Calculated properties

SnSrNa2O4 (space group P-6m2, no. 187), -0.8% uniaxial strain along [0001]
functional: GLLB-SC
hole mass (harmonic mean over directions): 2.907 m_e

Sn3SeO6 (space group P-1), -0.8% biaxial strain in the (001) plane
functional: rev-vdW-DF2
remark: doubtful
hole mass (harmonic mean over directions): 2.330 m_e

Zn3CdO4 (space group P-4m2, no. 115)
functional: DFT-r2SCAN
hole mass (harmonic mean over directions): 0.377 m_e

GeSi5N8 (space group R-3m, no. 166), at 9 GPa
functional: AM05
remark: doubtful
hole mass (harmonic mean over directions): 1.013 m_e

ZrGeO4 (zirconium germanate) (space group P-4m2, no. 115)
functional: GLLB-SC
remark: doubtful
hole mass (harmonic mean over directions): 1.783 m_e

NiPS3 (space group C2/m), +1% biaxial strain in the (001) plane
functional: DFT (LDA)
remark: doubtful: the gap is so narrow that the bands may be inverted
hole mass (harmonic mean over directions): 0.715 m_e

Al5PAs3Sb (space group Cm, no. 8)
functional: DFT-r2SCAN
hole mass (harmonic mean over directions): 0.363 m_e

Zn3S2Se (space group P3m1, no. 156), +3% biaxial strain in the (0001) plane
functional: optB88-vdW
hole mass (harmonic mean over directions): 0.380 m_e
energy relative to the unstrained cell: 14.57 meV/atom
mean in-plane stress, positive in tension: 3.593 GPa